When AlB2-type NbB2 is calculated with r2SCAN+rVV10, the net moment is 0.0 μB/atom.
We ran HSE06 on triclinic Ga2CuSi2As5 [P1, triclinic] and found that its theoretical least direct gap is 1.48 eV, its density is 4.89 g/cm³ and its energy above competing phases is 0 meV/atom.
We ran r2SCAN+rVV10 on tetragonal Tl3Y2O2 [P4/mmm, tetragonal] and found that its net moment is 0.0 μB/atom.
When SmTaO4 [P21/c] is calculated with the free ion's multiplets, the free f ion's effective moment at 300 K is 1.6 μB.
We ran r2SCAN on tetragonal RuCeN2 [P4/mmm, tetragonal] and found that its density is 8.69 g/cm³, its cohesive energy is 5.88 eV/atom and its states at Fermi level is 0.945 per eV per atom.
When orthorhombic MoZrGe [Pnma, orthorhombic] is calculated with r2SCAN, the net moment is 0.0 μB/atom.
When orthorhombic MoO3 is calculated with derived from perturbation theory for the dielectric response (r2SCAN), the largest principal refractive index is 2.40 and the largest principal Born charge of Mo is 7.64 e.
When ZrTiAs [I4/mmm] is calculated with r2SCAN, the net moment is 0.0 μB/atom.